First-principles data

| compound | case | functional | remark | result |
|---|---|---|---|---|
| gaseous GeH2F2 | name: difluorogermane | G0W0@ωB97X-D3(BJ)//ωB97X-D3(BJ) | not checked against measurements | electron binding energy of occupied level 8, numbered downward from the highest with degenerate levels taken together 20.1 eV; electron binding energy of occupied level 9, numbered downward from the highest with degenerate levels taken together 36.5 eV |
| gaseous SnH2(py) | name: dihydrido(pyridine)tin | G0W0@ωB97X-D3(BJ)//ωB97X-D3(BJ) | not checked against measurements | electron binding energy of occupied level 8, numbered downward from the highest with degenerate levels taken together 14.7 eV; electron binding energy of occupied level 9, numbered downward from the highest with degenerate levels taken together 15.7 eV; electron binding energy of occupied level 10, numbered downward from the highest with degenerate levels taken together 15.8 eV; electron binding energy of occupied level 11, numbered downward from the highest with degenerate levels taken together 17.0 eV; electron binding energy of occupied level 12, numbered downward from the highest with degenerate levels taken together 17.1 eV; electron binding energy of occupied level 13, numbered downward from the highest with degenerate levels taken together 18.7 eV |
| gaseous Li(OAc) | name: (acetato)lithium | G0W0@ωB97X-D3(BJ)//ωB97X-D3(BJ) | not checked against measurements | electron binding energy of occupied level 8, numbered downward from the highest with degenerate levels taken together 23.5 eV; electron binding energy of occupied level 9, numbered downward from the highest with degenerate levels taken together 29.2 eV; electron binding energy of occupied level 10, numbered downward from the highest with degenerate levels taken together 32.2 eV |
| gaseous GaMe2(OH) | name: hydroxodimethylgallium | G0W0@ωB97X-D3(BJ)//ωB97X-D3(BJ) | not checked against measurements | electron binding energy of occupied level 8, numbered downward from the highest with degenerate levels taken together 25.8 eV; electron binding energy of occupied level 9, numbered downward from the highest with degenerate levels taken together 30.0 eV |
| gaseous Sr(C5Me5)2 | name: bis(pentamethylcyclopentadienyl)strontium | G0W0@ωB97X-D3(BJ)//ωB97X-D3(BJ) | not checked against measurements | electron binding energy of occupied level 8, numbered downward from the highest with degenerate levels taken together 13.6 eV; electron binding energy of occupied level 9, numbered downward from the highest with degenerate levels taken together 13.8 eV; electron binding energy of occupied level 10, numbered downward from the highest with degenerate levels taken together 14.2 eV; electron binding energy of occupied level 11, numbered downward from the highest with degenerate levels taken together 14.4 eV; electron binding energy of occupied level 12, numbered downward from the highest with degenerate levels taken together 14.4 eV; electron binding energy of occupied level 13, numbered downward from the highest with degenerate levels taken together 14.8 eV |